With DD-RSH-CAM, we obtain for an oxygen-for-antimony substitution in wurtzite aluminium antimonide (remark: further charges may be stable) a transition level above valence band (+1/-1) of 0.65 eV and a transition level below conduction band (+1/-1) of 1.05 eV.
Calculations on interstitial O in SrGeTeO6 (P312) with r2SCAN with HSE06 band edges yield a transition level above valence band (0/-2) of 4.17 eV and a transition level below conduction band (0/-2) of 0.96 eV.
With DD-RSH-CAM, we obtain for Ni on Cu's site in Cu8SiSe6 (Pmn21) (site 4b at 0.19 0.0 0.21) (remark: By its imaginary polar vibration the perfect crystal would distort at 0 K, and these numbers are for the undistorted form) a transition level above valence band (+1/0) of 0.85 eV and a transition level below conduction band (+1/0) of 0.72 eV.
With hybrid DFT (HSE06), we obtain for a native strontium interstitial in SrMgGe (Pnma, no. 62) (remark: further charges may be stable) a transition level above valence band (+2/+1) of 0.37 eV, a transition level below conduction band (+2/+1) of 0.02 eV, a transition level above valence band (+1/0) of 0.39 eV and a transition level below conduction band (+1/0) of 0.00 eV.
Calculations on Mg on Al's site next to a vacancy of Al in rhombohedral LaAlO3 (R-3c) with DFT (r2SCAN) (remark: the host may rearrange around Mg_Al–v_Al(0); a level of Mg_Al–v_Al may be missing) yield a transition level above valence band (0/-2) of 0.53 eV.
Calculations on a ruthenium-for-zirconium substitution in polar orthorhombic zirconium oxide with hybrid DFT (HSE06) (remark: further charges may be stable) yield a transition level above valence band (+3/+2) of 0.13 eV, a transition level below conduction band (+3/+2) of 5.38 eV, a transition level above valence band (+2/+1) of 0.54 eV, a transition level below conduction band (+2/+1) of 4.97 eV, a transition level above valence band (+1/0) of 1.88 eV and a transition level below conduction band (+1/0) of 3.62 eV.
With r2SCAN with HSE06 band edges, we obtain for a native oxygen interstitial in Ge(SeO3)2 (Pa-3, no. 205) a transition level above valence band (+2/+1) of 0.61 eV.
Calculations on a native bismuth interstitial in KBiS2 (potassium bismuth disulfide) (R-3m, no. 166) with r2SCAN+rVV10 with HSE06 band edges (remark: further charges may be stable) yield a transition level above valence band (+3/+1) of 1.06 eV and a transition level below conduction band (+3/+1) of 1.08 eV.